Calculated properties

compound	space group	case	method	avg. lattice thermal conductivity (LTC) at 300 K with the r2SCAN meta-GGA [W m-1 K-1]	lattice thermal conductivity along the least conductive direction at 300 K (BTE, r2SCAN) [W m-1 K-1]	max-to-min anisotropy ratio of the phonon thermal conductivity at 300 K from r²SCAN BTE calculations	⟨Γ/ω⟩ (phonon BTE, r2SCAN, 300 K) [%]	fraction of the phonon thermal conductivity carried by interband tunneling at 300 K (r2SCAN BTE) [%]
K2SiS4	P-1	temperature: 300	Boltzmann equation in r²SCAN	0.49	0.39	1.52	7.03	34.35